Simulation summary

1. Ca2YMgO in P4/mmm: r²SCAN imaginary part of the dielectric constant due to interband transitions at 0.5 eV 18, imaginary part of the dielectric constant due to interband transitions at 0.75 eV 16, imaginary part of the dielectric constant due to interband transitions at 1 eV 15, imaginary part of the dielectric constant due to interband transitions at 1.25 eV 15, imaginary part of the dielectric constant due to interband transitions at 1.5 eV 17, imaginary part of the dielectric constant due to interband transitions at 2 eV 13
2. CeRhAsN in P4/nmm, tetragonal: r²SCAN imaginary part of the dielectric constant due to interband transitions at 0.5 eV 18, imaginary part of the dielectric constant due to interband transitions at 0.75 eV 16, imaginary part of the dielectric constant due to interband transitions at 1 eV 13, imaginary part of the dielectric constant due to interband transitions at 1.25 eV 17, imaginary part of the dielectric constant due to interband transitions at 1.5 eV 18, imaginary part of the dielectric constant due to interband transitions at 2 eV 18